Simulation summary

Crystal	Symmetry	Theory	a-axis lattice constant [angstrom]	Length of lattice vector c [angstrom]
RuCaO4	I41/amd	hybrid DFT (HSE06)	7.392	6.526